Computed values

Formula; Symmetry; Theory; Remark; Theoretical bandgap energy [eV]
SmAgAs2; Pnma; r²SCAN; 4f levels left out; 0.00
Ca2AsH; R-3m; PBE; -; 1.01
Dy3CuSiSe7; P6_3; r²SCANh; 4f levels left out; 2.45
Sr5Cu2F12; I4/mmm; DD-r²SCANH with spin-orbit coupling; -; 5.84